SnSi<sub>2</sub> in Cm, +2.4% [100] uniaxial strain
functional: PBEsol
a-axis length: 15.55 Å
cell parameter along the b axis: 4.070 Å
lattice parameter c: 9.705 Å
ρ<sub>calc</sub>: 3.933 g/cm^3
mean nearest-neighbour (NN) spacing: 2.443 Å
shortest bond length from Si to its first coordination sphere: 2.342 Å

ZrSSe, atomically thin sheet
functional: revTPSS
calculated direct band gap: 0.793 eV

ordered Sn<sub>0.4</sub>Ge<sub>0.6</sub> in R-3m, (0001) biaxial strain, ε = +1.6%
functional: GFN1-xTB (tight binding)
strain energy: 4.630 meV atom⁻¹
average in-plane stress (tensile positive): 1.693 GPa

Pb<sub>5</sub>HfC<sub>3</sub>Ge<sub>3</sub> in P3m1, at 2 GPa
functional: PBEsol
calculated E<sub>g</sub>: 0.00 eV